PBEsol ΔSCF on r²SCAN geometries predicts that F on C's site next to Si on C's site in 4H-SiC [P63mc] (4H polytype, charge +1, on the C site with 4 Si at 1.89 Å, atom: Si with 4 Si at 2.17 to 2.21 Å, part of the defect) (remark: such values missed their lab check; the frozen core may make Si's shifts 10 to 20% too large) has a core-level Si 2p binding-energy shift (relative to the mean over Si's sites in the perfect crystal) of -2.15 eV. r²SCAN ΔSCF on HSE06 geometries predicts that a Si atom (bonded to 4 Si at 2.31 to 2.36 Å; 2.4 Å from the defect's centre; 4.8 Å into the Si from the interface) at a Si vacancy (charge +1; spin moment 1 μB; 3.4 Å into the Si from the interface) in a stack of SiO₂ film on the Si(001) substrate in model 3 (remark: atoms' shifts narrowly missed their lab check; one small model of the interface; the mean of any spin-split line; atoms move off their sites; the defect has rebonded away from its first site; the frozen core made Si's shifts 12% too large in test molecules) has a core-level Si 2p binding-energy shift (relative to the same atom without the defect) of 0.23 eV. HSE06 ΔSCF on r²SCAN geometries predicts that Ge on Zr's site next to Si on Zr's site in monoclinic ZrO2 [P21/c] (charge -2, atom: Si with 4 O at 1.62 to 1.69 Å, part of the defect) (remark: such values missed their lab check; the frozen core may make Si's shifts 10 to 20% too large) has a core-level Si 2p binding-energy shift (relative to Si on Zr's site at charge 0) of -0.79 eV. PBEsol ΔSCF on HSE06 geometries predicts that a Si atom (bonded to 3 O at 1.64 to 1.69 Å and 1 N at 1.67 Å; bonded to the added N; 0.6 Å into the amorphous SiO2 from the interface) at an O vacancy with added N (charge -1; 0.3 Å into the monoclinic HfO2 from the interface) in a stack of monoclinic-phase (001) HfO₂ on top of a-SiO₂ (remark: atoms' shifts narrowly missed their lab check; one small model of the interface; the frozen core made Si's shifts 12% too large in test molecules) has a core-level Si 2p binding-energy shift (relative to the same atom without the defect) of -1.14 eV, an initial-state part of the Si 2p shift (relative to the same atom without the defect) of -0.94 eV and a final-state (screening) part of the Si 2p shift (relative to the same atom without the defect) of -0.20 eV. r²SCAN ΔSCF on HSE06 geometries gives a Si atom (bonded to 1 H at 1.58 Å, 1 O at 1.66 Å, 1 F at 1.70 Å and 2 Si at 2.34 to 2.39 Å; bonded to the added F; 0.9 Å into the Si from the interface) at a regular Si-Si bond with added F (charge -1; 1.0 Å into the Si from the interface) in a stack of Si₄O₅N₂ on (001) silicon (remark: atoms' shifts narrowly missed their lab check; one small model of the interface; atoms move off their sites; a bond of the stack has broken; the frozen core made Si's shifts 12% too large in test molecules) a core-level Si 2p binding-energy shift (relative to the same atom without the defect) of -0.63 eV. HSE06 ΔSCF predicts that a Si atom (bonded to 4 O at 1.60 to 1.73 Å; 2.3 Å from the defect's centre; 1.1 Å into the amorphous SiO2 from the Si/SiO2 interface at the channel's lower face) at interstitial H (charge +1; 1.5 Å into the amorphous SiO2 from the Si/SiO2 interface at the channel's lower face) in a stack of HfO2/SiO2 on Si(110) (remark: atoms' shifts narrowly missed their lab check; one small model of the interface; the frozen core made Si's shifts 12% too large in test molecules) has a core-level Si 2p binding-energy shift (relative to the same atom without the defect) of 1.12 eV. HSE06 ΔSCF gives a Si atom (bonded to 2 N at 1.81 to 1.85 Å and 2 Si at 2.25 to 2.32 Å; 1.1 Å from the defect's centre; 3.7 Å into the amorphous Si3N4 from the interface at the N face (000-1) of Al0.25Ga0.75N) at an N vacancy (charge -1; 3.7 Å into the amorphous Si3N4 from the interface at the N face (000-1) of Al0.25Ga0.75N) in a stack of Si₃N₄ on the polar planes of Al₀.₂₅Ga₀.₇₅N (remark: atoms' shifts narrowly missed their lab check; one small model of the interface; the frozen core made Si's shifts 12% too large in test molecules) a core-level Si 2p binding-energy shift (relative to the same atom without the defect) of -1.72 eV. HSE06 ΔSCF gives a Si atom (bonded to 1 H at 1.59 Å and 3 Si at 2.33 to 2.34 Å; bonded to the added H; 7.0 Å into the Si from the Si/SiO2 interface at the channel's upper face) at interstitial H (charge +1; 7.8 Å into the Si from the Si/SiO2 interface at the channel's lower face) in a stack of Hf₀.₅Zr₀.₅O₂/SiO₂ bilayer on (001) silicon (remark: atoms' shifts narrowly missed their lab check; one small model of the interface; the frozen core made Si's shifts 12% too large in test molecules) a core-level Si 2p binding-energy shift (relative to the same atom without the defect) of 1.05 eV.